1. tetragonal AgAuSn2Sb2 (P-4m2): DFT (LDA) (remark: doubtful: it includes the strain energy of another functional's geometry) enthalpy of mixing ΔH_mix from the F-43m end members AgSnSb and AuSnSb 1.399 meV atom⁻¹